Calculated properties

compound; space group; functional; remark; result
AcF8HgK2; P-1; r²SCAN; -; magnetic moment on the mercury atom 0.32 Bohr magnetons
C16H14Ag4I5N; Pc; r2SCAN+rVV10; -; "hole effective mass along the b axis 0.88 m_0; effective hole mass along the crystallographic c axis 24 m_0"
Ti4PN2; Cmcm; r²SCAN; -; "ωp 2.85 eV; vF,rms 2.38 ×10⁵ m/s; product of electrical resistivity ρ and carrier mean free path λ 16.9 ×10⁻¹⁶ Ω m²; lowest free-carrier plasma energy 2.17 eV; highest plasma frequency ωp in any direction 3.41 eV; electrical resistivity times electron mean free path (ρ·λ) for transport along the best axis 11.8 ×10⁻¹⁶ Ω m²"
CsCu3Er2Se5; Cmcm; r2SCAN shifted to the HSE06 gap; 4f levels left out; "calculated offset of the absorption onset above the band gap 0.29 eV; optical absorption edge at 10 μm⁻¹ (direct transitions only) 2.81 eV; α_dir(589 nm) 0.00 per μm; ideal solar cell efficiency η (thickness L = 0.5 μm, direct absorption) 12.9 %"
YbNiCu4; F-43m; r²SCAN; -; "mean Bader atomic volume of ytterbium 14.0 Å^3; mean Bader atomic volume of nickel 15.4 Å^3; mean Bader atomic volume of copper 13.2 Å^3"
BCa2Rh2; C2/c; r²SCAN; -; "reflectivity for light of wavelength 450 nm 43 %; reflectivity for light of wavelength 550 nm 51 %; reflectivity for light of wavelength 633 nm 52 %; reflectivity for light of wavelength 650 nm 52 %"
Cd(CH4N2S)2(SCN)2·2H2O; P-1; r2SCAN+rVV10; -; incompressibility 18 GPa
Al12B4FeMg3O36Si4; Pm; r2SCAN+U; -; "minimum boron–oxygen bond distance d_min 1.34 Å; minimum silicon–oxygen bond distance d_min 1.61 Å; minimum aluminum–oxygen bond distance d_min 1.80 Å; minimum magnesium–oxygen bond distance d_min 1.94 Å; minimum iron–oxygen bond distance d_min 2.01 Å"